{"formula": "scandium rhodium germanide Sc4RhGe8", "sg": "Pmm2", "xc": "r²SCAN", "number of electrons in occupied 3d states per Sc atom": 1.9, "EF-referenced center of mass of the occupied Sc 3d partial DOS [eV]": -2.01, "number of electrons in occupied 4d states per Rh atom": 8.4, "EF-referenced center of mass of the occupied Rh 4d partial DOS [eV]": -3.16, "number of electrons in occupied 4s states per Ge atom": 1.4, "EF-referenced center of mass of the occupied Ge 4s partial DOS [eV]": -8.59}